We ran RPA on r²SCAN's orbitals on potassium interstitial in amorphous TiO2 (charge q = +1, average of all cells) (remark: not checked against measurements; a learned potential made the glass; a lower path may be missing; from 1 of 3 cells) and found that its change from r2SCAN in the barrier to migrate 10 Å from the lowest site is 0.06 eV.
We ran RPA on r²SCAN's orbitals on copper interstitial in amorphous TeO2 (charge q = +1, average of all cells) (remark: not checked against measurements; a learned potential made the glass; from 1 of 2 cells) and found that its change from r2SCAN in the barrier to migrate 10 Å from the lowest site is -0.02 eV.
When copper interstitial in amorphous TiO2 (charge q = +1, average of all cells) is calculated with RPA on r²SCAN's orbitals (remark: not checked against measurements; a learned potential made the glass; from 1 of 3 cells), the change from r2SCAN in the barrier to migrate 10 Å from the lowest site is 0.20 eV.
When an extra Al atom in amorphous HfSiO4 (charge +3, mean over cells) is calculated with RPA on r²SCAN's orbitals (remark: not checked against measurements; a learned potential made the glass; from 1 of 3 cells), the change from r2SCAN in the barrier to migrate 10 Å from the lowest site is 0.21 eV.